At the transition-state theory on optB88-vdW//r²SCAN+rVV10 level, the reaction Ir(MeCp)(chd) → C12H14Ir* + H* (by C-H scission; Ir(MeCp)(chd) = (1,3-cyclohexadiene)(methylcyclopentadienyl)iridium) on bare Cu(111) (0.88 nm² cell, gas at 10 Pa) (remark: r2SCAN+rVV10 missed its lab check on sticking probabilities; assumes that the H is carried off; with estimated vibrations) shows a log10 of the net rate per site in s⁻¹ at 150 °C, ignoring competing reactions of -3.7, a log10 of the net rate per site in s⁻¹ at 250 °C, ignoring competing reactions of -3.2, a log10 of the net rate per site in s⁻¹ at 350 °C, ignoring competing reactions of -2.8 and a log10 of the net rate per site in s⁻¹ at 450 °C, ignoring competing reactions of -2.5. According to transition-state theory on optB88-vdW//r²SCAN+rVV10, SiH3(NSi2H6) adsorbed on a full inhibitor layer of aniline (bound by aniline → C6H6N* + ½ H2; 4.5 per nm²), less one molecule per cell, on bare TiN(100) slab (A = 1.78 nm² per cell) (remark: not checked against measurements; with estimated vibrations) has an Arrhenius activation energy for molecular desorption (250 °C) of 1.14 eV, a lg(k_des/s⁻¹), molecular desorption, T = 150 °C of 6.4, a lg(k_des/s⁻¹), molecular desorption, T = 250 °C of 9.0 and a lg(k_des/s⁻¹), molecular desorption, T = 350 °C of 10.8. At the r²SCAN+rVV10 level, the reaction C3H4F3S* → C3H3F3 + S* + H* at a full inhibitor layer of CF3C2H4SH (bound by CF3C2H4SH + OH* → C3H4SF3* + H2O; 3.3 per nm²) on a-HfO2 slab with 6.7 surface OH per nm² (A = 1.19 nm² per cell) (remark: one patch of a glass that a learned potential made) shows a Bader charge of the reacting O atom at the transition state of -1.34 e, a Bader charge of the reacting S atom at the transition state of -0.95 e and a Bader charge of the reacting H atom at the transition state of 0.56 e. According to r²SCAN+rVV10, tetrakis(dimethylamido)hafnium adsorbed on a full inhibitor layer of octylphosphonic acid (bound by OctPO3H2 → PC8H18O3* + ½ H2; 5.7 per nm²) on bare Ru(0001) (1.57 nm² cell) has a nearest-neighbour distance from the molecule's Hf to inhibitor H of 3.40 angstrom, a Δz of the precursor's Hf from the undisturbed layer's top heavy atom, positive above it of 3.1 angstrom and a Bader charge of the adsorbate of 0.02 e.